Calculated properties

B3LYP-D4/C-PCM with no outer waters run on [Ru(H2P2O7)(H2O)5]⁺ in aqueous solution, octahedral, doublet, ligand bound by 1 phosphoryl O, protonated at phosphoryl O ×2; ligand, in any protonation state: pyrophosphate finished: bond length from Ru to the ligand's phosphoryl O = 1.992 Å, shortest Ru–O(water) distance = 2.018 angstrom, d_max(Ru–OH2) = 2.099 angstrom
B3LYP-D4/C-PCM with no outer waters run on [Ru(H2PO4)(H2O)5]2+ (solvent: water), octahedral, doublet, ligand bound by 1 phosphoryl O, protonated at phosphoryl O ×2; ligand, in any protonation state: phosphate finished: bond length from Ru to the ligand's phosphoryl O = 2.002 Å, shortest Ru–O(water) distance = 2.039 angstrom, d_max(Ru–OH2) = 2.088 angstrom